crystal & space group & case & functional & remark & electron affinity [eV] \\
\hline
Na2CdTiO4(100) surface & #82 & 7.6 Å film & r²SCAN+D3(BJ)-ATM & - & 3.1 \\
CuC4N2H4Cl2 & - & neutral chlorine vacancy (VCl) in a sheet, 26-atom cell & r²SCAN+rVV10 & doubtful & 3.7 \\